Computed values

1. cubic tantalum carbide (No. 225), beryllium diffusion via vacancies, on C's site, paired with a vacancy of C, rich limits set by the pure elements or spontaneous vacancies, ignoring other compounds: optB86b-vdW on r2SCAN geometries (remark: the same calculation in r2SCAN missed its lab check; diffusion in real samples may be far faster) activation energy of diffusion with equilibrium vacancies (Ta-rich) 2.66 eV, activation energy of diffusion with equilibrium vacancies (C-rich) 3.25 eV
2. hexagonal tantalum nitride (No. 189), lanthanum diffusion via vacancies, on Ta's site, paired with a vacancy of Ta, rich limits set by the pure elements or spontaneous vacancies, ignoring other compounds: RPBE on r2SCAN geometries (remark: the same calculation in r2SCAN missed its lab check; may not be converged with the cell's size; a structure wasn't relaxed in its final electronic state; diffusion in real samples may be far faster) activation energy of diffusion with equilibrium vacancies (Ta-rich) 6.49 eV, activation energy of diffusion with equilibrium vacancies (N-rich) 4.52 eV
3. Ni2Al3 (P-3m1), Os migration by the vacancy mechanism, on Ni's site, paired with a vacancy of Ni, rich limits set by the pure elements or spontaneous vacancies, ignoring other compounds: PBEsol on r2SCAN geometries (remark: the same calculation in r2SCAN missed its lab check; diffusion in real samples may be far faster) activation energy of diffusion with equilibrium vacancies (Ni-rich) 4.86 eV, activation energy of diffusion with equilibrium vacancies (Al-rich) 3.30 eV
4. MoSi2 (I4/mmm), Bi migration by the vacancy mechanism, on Si's site, paired with a vacancy of Si, rich limits set by the pure elements or spontaneous vacancies, ignoring other compounds: PBEsol on r2SCAN geometries (remark: the same calculation in r2SCAN missed its lab check; may not be converged with the cell's size; diffusion in real samples may be far faster) activation energy of diffusion with equilibrium vacancies (Mo-rich) 1.65 eV, activation energy of diffusion with equilibrium vacancies (Si-rich) 2.55 eV
5. hexagonal molybdenum phosphide (No. 187), sodium diffusion via vacancies, on Mo's site, paired with a vacancy of Mo, rich limits set by the pure elements or spontaneous vacancies, ignoring other compounds: PBEsol on r2SCAN geometries (remark: the same calculation in r2SCAN missed its lab check; a structure wasn't relaxed in its final electronic state; diffusion in real samples may be far faster) activation energy of diffusion with equilibrium vacancies (Mo-rich) 6.26 eV, activation energy of diffusion with equilibrium vacancies (P-rich) 4.74 eV
6. trigonal diniobium nitride (No. 162), hafnium diffusion via vacancies, on Nb's site, paired with a vacancy of Nb, rich limits set by the pure elements or spontaneous vacancies, ignoring other compounds: PBEsol on r2SCAN geometries (remark: the same calculation in r2SCAN missed its lab check; diffusion in real samples may be far faster) activation energy of diffusion with equilibrium vacancies (Nb-rich) 6.38 eV, activation energy of diffusion with equilibrium vacancies (N-rich) 4.77 eV
7. cubic ruthenium monosilicide (No. 221), platinum diffusion via vacancies, on Ru's site, paired with a vacancy of Ru, rich limits set by the pure elements or spontaneous vacancies, ignoring other compounds: optB86b-vdW on r2SCAN geometries (remark: the same calculation in r2SCAN missed its lab check; may not be converged with the cell's size; an upper bound; diffusion in real samples may be far faster) activation energy of diffusion with equilibrium vacancies (Ru-rich) 4.74 eV, activation energy of diffusion with equilibrium vacancies (Si-rich) 4.14 eV
8. hexagonal niobium nitride (No. 187), gallium diffusion via vacancies, on N's site, paired with a vacancy of N, rich limits set by the pure elements or spontaneous vacancies, ignoring other compounds: optB86b-vdW on r2SCAN geometries (remark: the same calculation in r2SCAN missed its lab check; diffusion in real samples may be far faster) activation energy of diffusion with equilibrium vacancies (Nb-rich) 4.64 eV, activation energy of diffusion with equilibrium vacancies (N-rich) 7.31 eV
9. trigonal ditungsten carbide (No. 162), tantalum diffusion via vacancies, on W's site, paired with a vacancy of W, rich limits set by the pure elements or spontaneous vacancies, ignoring other compounds: r²SCAN (remark: this method missed its lab check; diffusion in real samples may be far faster) activation energy of diffusion with equilibrium vacancies (W-rich) 4.44 eV, activation energy of diffusion with equilibrium vacancies (C-rich) 4.40 eV
10. Ta2C (P-3m1), Mg migration by the vacancy mechanism, on Ta's site, paired with a vacancy of Ta, rich limits set by the pure elements or spontaneous vacancies, ignoring other compounds: RPBE on r2SCAN geometries (remark: the same calculation in r2SCAN missed its lab check; diffusion in real samples may be far faster) activation energy of diffusion with equilibrium vacancies (Ta-rich) 8.00 eV, activation energy of diffusion with equilibrium vacancies (C-rich) 7.01 eV
11. hexagonal osmium (No. 194), tin diffusion via vacancies, on Os's site, paired with a vacancy of Os: r²SCAN (remark: this method missed its lab check on differences between solutes) activation energy of diffusion with equilibrium vacancies 5.83 eV, activation energy of diffusion at a fixed vacancy concentration 2.56 eV
12. Ru2Al3 (I4/mmm), Pd migration by the vacancy mechanism, starting from Pd on Al's site and a vacancy of Al, whose lowest pair has Pd moved to Ru's site, rich limits set by the pure elements or spontaneous vacancies, ignoring other compounds: RPBE on r2SCAN geometries (remark: the same calculation in r2SCAN missed its lab check; an upper bound; diffusion in real samples may be far faster) activation energy of diffusion with equilibrium vacancies (Ru-rich) 2.52 eV, activation energy of diffusion with equilibrium vacancies (Al-rich) 3.64 eV